Computed values

formula; symmetry; system; functional; result
PbMgCs2; Cmcm, no. 63; -; SOGGA; softest optical mode frequency at q = 0 (negative if unstable) 31.06 cm⁻¹
RuCu3Al4; P4/mmm; -; MACE-MPA-0 (machine-learned potential); softest optical mode frequency at q = 0 (negative if unstable) 85.71 cm⁻¹
La4AsTe7; P-4m2, no. 115; -; DFT (PBEsol); softest optical mode frequency at q = 0 (negative if unstable) 31.47 cm⁻¹
C2H3N; P2_1/c, no. 14; under 1.5 GPa; PET-OMAD-S+D3(BJ) (machine-learned potential); softest optical mode frequency at q = 0 (negative if unstable) 77.79 cm⁻¹
AgRaSH; P4/nmm, no. 129; -; DFT (PBEsol); "softest optical mode frequency at q = 0 (negative if unstable) 50.04 cm⁻¹; average high-frequency dielectric constant 6.478; n_∞ (orientational average) 2.545"
ZrKTe2; R3m, no. 160; -; HSE06 hybrid DFT; softest optical mode frequency at q = 0 (negative if unstable) 91.65 cm⁻¹
MgCl2; -; ultrathin sheet; DFT (PBEsol); softest optical mode frequency at q = 0 (negative if unstable) 155.4 cm⁻¹
PtPdNi3; Imm2; -; EAM (force field); softest optical mode frequency at q = 0 (negative if unstable) 81.67 cm⁻¹